Simulation summary

InGaZnO4 in the amorphous state, O atom (bonded to 3 In; 3.21 Å from the defect) at an O vacancy holding one H (charge -1; as H on metal; the missing O was bonded to 3 In and 1 Zn; nearest metals Zn at 1.6 Å, In at 2.0 Å, In at 2.3 Å, In at 2.5 Å and Ga at 3.6 Å)
functional: HSE06 on r2SCAN geometries
remark: such values missed their lab check; a learned potential made the glass; metals trap two of the electrons, and in HSE06 such forms are almost never as stable as charge +1
NQCC C_Q for ¹⁷O: 5.25 MHz